Calculated properties

dissociative attachment of a free electron to MoH5 (gas phase, products MoH4⁻ and H) / PBE0-D3(BJ)//ωB97X-D3(BJ) (remark: not checked against measurements) / thermodynamic energy threshold E_thr at 0 K: 0.81 eV
a-In-Zn-O (cation ratio In:Zn = 1:5), Zn atom (bonded to 4 O; 2.57 Å from the defect) at interstitial H (charge -1; as a hydroxyl; nearest metals In at 2.3 Å, Zn at 2.4 Å, Zn at 2.5 Å, Zn at 2.5 Å and Zn at 2.6 Å) / HSE06 on r2SCAN geometries (remark: such values missed their lab check; a learned potential made the glass; metals trap two of the electrons, and in HSE06 such forms are almost never as stable as charge +1) / ⁶⁷Zn NQCC (C_Q): -21.5 MHz
amorphous phase of InGaZnO4 (3 K/ps quench), Ga atom (bonded to 4 O; 3.76 Å from the defect) at an O vacancy holding one H (charge +1; as H on metal; the missing O was bonded to 2 Ga and 1 Zn; nearest metals Ga at 1.7 Å, Zn at 1.8 Å, Ga at 2.1 Å, Zn at 3.6 Å and In at 3.6 Å) / HSE06 on r2SCAN geometries (remark: such values missed their lab check; a learned potential made the glass; includes a lasting rearrangement of the glass) / nuclear quadrupole coupling constant C_Q of ⁷¹Ga: -25.8 MHz
amorphous In-Ga-Zn-O (In:Ga:Zn = 2:2:1), O atom (neighbours Ga at 1.85 Å (which has 4 O), Ga at 1.87 Å (4 O), In at 2.05 Å (5 O)), defect-free, melt-quenched sample 8 / LAK ΔSCF on r2SCAN geometries (remark: not checked against measurements; a learned potential made the glass) / O 1s BE shift vs. mean O BE of the defect-free film: 0.51 eV